First-principles data

r²SCAN gives a Zn atom (neighbours O at 1.92, 1.93, 1.93 and 2.25 Å; nearest metal In at 3.23 Å; 2.86 Å from the defect) at interstitial H (charge +1; as a hydroxyl; nearest metals In at 2.5 Å, In at 2.6 Å, Zn at 2.7 Å, In at 2.8 Å and Zn at 2.9 Å) in amorphous ternary oxide containing indium and zinc in a mole ratio of 2 to 1 (remark: not checked against measurements; a learned potential made the glass; without the cell's charged background, about 0.2 eV higher per unit of positive charge; with the core hole its sign may differ) an initial-state contribution to the Zn 1s binding energy shift from the average over Zn atoms in the defect-free film of 0.15 eV and an initial-state ΔBE(Zn 1s) vs. the same atom without the defect of 0.30 eV. r²SCAN gives an O atom (of a hydroxyl; neighbours Ga at 1.89 Å (which has 5 O), Ga at 2.05 Å (5 O); H at 1.001 Å; 1.0 Å from the defect) at interstitial H (charge +1; as a hydroxyl; nearest metals Ga at 2.4 Å, Ga at 2.4 Å, Zn at 2.6 Å, Zn at 2.7 Å and In at 2.8 Å) in amorphous indium gallium zinc oxide with an atomic ratio of In:Ga:Zn = 1:2:1 (remark: such values missed their lab check; a learned potential made the glass) a ¹⁷O quadrupole coupling constant (C_Q) of 4.95 MHz and an asymmetry parameter of the nuclear quadrupole interaction of 0.77. r²SCAN predicts that the Sn_Hf–S_O complex in monoclinic hafnium oxide (q = +2, 3-fold coordinated O site, host O–Hf bond lengths 2.04–2.14 Å) has a Bader charge of one O atom 3.0 Å from the defect center of -1.18 e, a Bader charge of one O atom 3.2 Å from the defect center of -1.30 e, a Bader charge of one O atom 3.3 Å from the defect center of -1.35 e, a Bader charge of one O atom 3.7 Å from the defect center of -1.33 e, an O Bader charge averaged over 2 atoms located 3.8 Å from the center of the defect of -1.33 e and a Bader charge of one Hf atom 3.9 Å from the defect center of 2.62 e. r2SCAN ΔSCF on r2SCAN+rVV10 geometries gives a Cl atom (bonded to 2 La of the surface; accepting 3 H bonds from O) of reacted SiMe3Cl (split into C3H9Si (on O) and Cl (on La)) on hydroxylated hexagonal La2O3(0001), with 10.0 OH per nm² (coverage 0.83 per nm²) (remark: not checked against measurements; one of several forms of this termination; the surface is metastable, as it has a lower form; other products may be lower) an initial-state part of the Cl 2p3/2 shift (relative to Cl bonded to Si in gaseous SiMe3Cl) of -2.37 eV. HSE06 on r2SCAN geometries predicts that an In atom (bonded to 6 O at 2.08 to 2.31 Å) in amorphous indium gallium zinc oxide with an atomic ratio of In:Ga:Zn = 3:2:1 (undefected host, quenched structure no. 5) (remark: such values missed their lab check, which had only other elements; a learned potential made the glass) has a quadrupole coupling constant C_Q of ¹¹⁵In of 243 MHz. HSE06-D3//r2SCAN+rVV10 gives atomic N adsorbed on α-cristobalite SiO2(101) with 4.9 Si-H per nm² (coverage 0.61 per nm²) (remark: not checked against measurements; at best metastable, as a reacted form is lower in r2SCAN+rVV10; a bond of the surface opens) an E_ads (negative for stable adsorption) of -0.37 eV and an adsorption energy using one-half the total energy of free N2 as the zero of 4.53 eV. HISS predicts that missing oxygen atom in amorphous In-Ga oxide with an In-to-Ga atomic ratio of 1:5 (site-averaged value) (remark: a learned potential made the glass; not checked against measurements) has a lowest single-hop migration barrier of the vacancy in charge state +2 of 0.84 eV. harmonic transition-state theory on optB88-vdW//rev-vdW-DF2 gives the Zr(CH3O)(CH3)* → Zr(CH3O)* + CH3* step on the Si-terminated ZrSi2(021) slab (bulk axes ordered c < a < b) (remark: the same calculation in rev-vdW-DF2 missed its lab check on barriers) a log10 of the forward rate constant in s⁻¹ at 200 °C of 10.2, a log10 of the forward rate constant in s⁻¹ at 300 °C of 10.6, a log10 of the forward rate constant in s⁻¹ at 400 °C of 11.0 and a log10 of the reverse rate coefficient in s⁻¹ per surface site at 300 °C, for unit coverages of the reacting species of 4.3. HSE06 on r2SCAN geometries gives a Ga atom (bonded to 6 O at 1.90 to 2.17 Å) in amorphous ternary oxide containing indium and gallium in a mole ratio of 1 to 1 (undefected host, quenched structure no. 5) (remark: such values missed their lab check; a learned potential made the glass) a ⁷¹Ga C_Q of 11.3 MHz. PBE0-D3(BJ)/SMD//B3LYP-D4 gives Si–Ge bond cleavage in SiH(GeH3)2-GeH3 (a cluster model of SiGe) by NH2O⁻ in aqueous solution (3 added explicit waters, c(etchant) = 1 mol/L, along the associative path) (remark: this method missed its lab check; the change with temperature is unreliable; ωB97M-V's barriers for Ge and SiGe are far above those from measured etch rates) a log10 k (Eyring, per bond, k in s⁻¹, 80 °C, 1 M etchant) of 0.8. r²SCAN gives hydrogen interstitial (H_i) in amorphous In-Sn oxide with In:Sn = 5:1 (remark: a learned potential made the glass; not checked against measurements; leaves out levels buried in the valence band; some of its traps are shallow in r2SCAN, and may ionise in a larger cell) a σ over sites of the occupied KS defect-level energy (q = -1, OH beside two trapped electrons) of 0.23 eV. r²SCAN predicts that an O atom (bonded to 4 Zn at 1.90 to 2.10 Å) in amorphous ternary oxide containing gallium and zinc in a mole ratio of 1 to 5 (undefected host, quenched structure no. 4) (remark: such values missed their lab check; a learned potential made the glass) has a ¹⁷O quadrupole coupling constant (C_Q) of 2.63 MHz and an asymmetry parameter of the nuclear quadrupole interaction of 0.31. DD-PBE0 on HSE06 geometries predicts that the N_O–Hf_Ge complex in alpha-quartz germanium dioxide (charge +1, spin 1, about C1 symmetry, nucleus: O with 2 Ge at 1.74 Å, 3.04 Å from the atom with the most spin) has an isotropic hyperfine parameter a for ¹⁷O of -3.88 MHz, a uniaxial hyperfine constant b of the oxygen-17 nucleus (A∥ = a + 2b) of -1.05 MHz, a nuclear quadrupole coupling constant of ¹⁷O of -7.45 MHz and a net spin within the atom's Voronoi cell of 0.011 electrons. RPBE on rescaled r2SCAN geometries predicts that interstitial C in NiSi2 [Fm-3m] (most stable site, C next to 3 Si and 1 Ni, C taken from CH4 with release of H2) (remark: not checked against measurements) has an E_sol (no ZPE) of 4.63 eV and an energy of dissolution (r2SCAN ZPVE included) of 4.11 eV. optB86b-vdW gives PtSSe (S-Pt-Se upward) stacked on GaS in the AbbA BcA configuration (bottom-up stacking notation, uppercase anions, strained into a commensurate 1×1 cell) (remark: not checked against measurements; sensitive to the choice of valence shells) an interlayer spacing d (between the facing atomic planes) of 2.929 angstrom. harmonic transition-state theory on rev-vdW-DF2 gives the surface reaction SiBr3Cl(a) → SiBr2Cl(a) + Br(a) on the Si termination of hexagonal MoSi2(10-11) (remark: this method missed its lab check on barriers; the surface itself rearranges) a log10 of the forward rate constant in s⁻¹ at 200 °C of 7.0, a log10 of the forward rate constant in s⁻¹ at 300 °C of 8.0, a log10 of the forward rate constant in s⁻¹ at 400 °C of 8.7, a log10 of the reverse rate coefficient in s⁻¹ per surface site at 300 °C, for unit coverages of the reacting species of -1.0 and a reactive sticking coefficient at 300 °C (log10) of -4.8. binary-encounter-Bethe (BEB) theory on Hartree-Fock orbitals with an ωB97M-V threshold predicts that gaseous Ru(MeCp)2 (name: bis(methylcyclopentadienyl)ruthenium) (remark: not checked against measurements) has a Maxwellian electron-impact ionization rate coefficient at T_e = 2 eV of 2e-15 m³/s. r2SCAN with half a core hole predicts that an O atom (of a hydroxyl; neighbours Zn at 2.10 Å (which has 4 O), In at 2.17 Å (5 O), In at 2.65 Å (6 O); H at 0.974 Å; 0.97 Å from the defect) at interstitial H (charge +1; as a hydroxyl; nearest metals Ga at 2.4 Å, Zn at 2.5 Å, In at 2.6 Å, In at 3.1 Å and Zn at 3.1 Å) in InGaZnO4 quenched into the amorphous state at 3 K ps⁻¹ (spectrum broadened by 1 eV, photon energies calibrated using the experimental ZnO peak) (remark: not checked against measurements; a learned potential made the glass) has an O K-edge XAS peak cross-section (1st of 3 peaks) of 1.05 Mb, an O K-edge absorption cross section at the 2nd of 3 peaks of 1.26 Mb and an oxygen K-edge X-ray absorption cross section at peak 3 of 3 of 0.50 Mb. r2SCAN-D4//ωB97X-D3(BJ) predicts that the reactant complex of the gas-phase protolysis Pt(CH3)(cod)(OH) + H2O → Pt(cod)(OH)2 + CH4 (singlet; cod: 1,5-cyclooctadiene) (remark: not checked against measurements) has a ΔH(298 K) relative to separated reactants of -37.7 kJ mol⁻¹. PBE0-D4//rev-vdW-DF2 gives the sublimation 1/2 Ba2(C9H19N4)4(s) → BaC18H38N8(g) (C9H19N4 has SMILES CC(=CC(C)=NN(C)C)[N-]N(C)C) (1 formula unit per primitive cell of the P-1 molecular crystal) (remark: the same calculation in rev-vdW-DF2 missed its lab check on differences between like compounds) a static sublimation energy without vibrational contributions of 160.6 kJ mol⁻¹ and an enthalpy change on sublimation at 298 K of 154.0 kJ mol⁻¹. BEEF-vdW on rev-vdW-DF2 geometries gives an ordered monolayer of the alkene C8H8 (Si-H* + R-CH=CH2 → Si-CH2CH2R*, R = phenyl) on Si(110) surface whose outermost atoms are each bonded to one terminal H (remark: not checked against measurements; a small difference, which magnifies errors) a differential reaction energy per molecule from 3.19 to 4.79 molecules/nm² (negative = favorable) of -0.9 eV. G0W0@ωB97X-D3(BJ)//ωB97X-D3(BJ) gives gaseous GaI2 (name: gallium diiodide) (remark: not checked against measurements) a BE of occupied level 1 (levels counted from the highest, degeneracies grouped) of 8.3 eV, a BE of occupied level 2 (levels counted from the highest, degeneracies grouped) of 9.8 eV, a BE of occupied level 3 (levels counted from the highest, degeneracies grouped) of 10.0 eV, a BE of occupied level 4 (levels counted from the highest, degeneracies grouped) of 10.4 eV, a BE of occupied level 5 (levels counted from the highest, degeneracies grouped) of 10.6 eV and a BE of occupied level 6 (levels counted from the highest, degeneracies grouped) of 10.9 eV. r2SCAN molecular dynamics gives the recoil ejection of Mo from the surface of S-modified Mo(100) (7.6 S nm⁻² added to the bare surface) (outward normal kick of 8.432 eV, Mo site with 9 Mo-Mo and 4 Mo-S bonds to the surface, 1.25 Å down from the uppermost atom, 0.79 nm² surface cell at 0 K, one trajectory) an elevation of Mo relative to its starting height at an elapsed time of 14.14 fs of 0.57 angstrom, an elevation of Mo relative to its starting height at an elapsed time of 26.44 fs of 1.01 angstrom, an elevation of Mo relative to its starting height at an elapsed time of 43.42 fs of 1.55 angstrom, an elevation of Mo relative to its starting height at an elapsed time of 62.4 fs of 2.08 angstrom, an elevation of Mo relative to its starting height at an elapsed time of 80.4 fs of 2.53 angstrom and an elevation of Mo relative to its starting height at an elapsed time of 105.36 fs of 3.04 angstrom. HSE06 at r2SCAN's lattice gives P on In's site next to a vacancy of In in zinc-blende InP [F-43m] (charge -1, Cs symmetry, local vibrational mode: the 3rd highest of 10 found about its light atoms) (remark: further local modes may be missing) a harmonic frequency calculated in the 64-atom host supercell with one k-point of 390 cm^-1.